formula, space group, case, theory, result
NbFeSb, F-43m, carriers: electrons, "full matrix elements in PBEsol, on HSE06's bands", electron mobility from full matrix elements 610 cm²/(V s)
Ba2Sn4Te5S, P-3m1, carriers: both, "full matrix elements in PBEsol, on HSE06's bands", electron mobility from full matrix elements 220 cm²/(V s); hole mobility from full matrix elements 290 cm²/(V s)
Sr₄SnO₆ (strontium tin oxide), R3̄c, -, "full matrix elements in PBEsol, on HSE06's bands", electron mobility from full matrix elements 83 cm²/(V s)
Al1 C1 N1 Si1, P3m1, carriers: electrons, "full matrix elements in PBEsol, on HSE06's bands", electron mobility from full matrix elements 400 cm²/(V s)
CdZn3Te4, P-43m, carriers: electrons, "full matrix elements in PBEsol, on HSE06's bands", electron mobility from full matrix elements 1200 cm²/(V s)
aluminum monotelluride, R3m, carriers: electrons, "full matrix elements in PBEsol, on HSE06's bands", electron mobility from full matrix elements 170 cm²/(V s)
Ba₂CuBi intermetallic, Fm3̄m, carriers: electrons, "full matrix elements in PBEsol, on HSE06's bands", electron mobility from full matrix elements 680 cm²/(V s)
In₂GaAlSe₄ (indium gallium aluminum selenide), P3m1, carriers: electrons, "full matrix elements in PBEsol, on HSE06's bands", electron mobility from full matrix elements 530 cm²/(V s)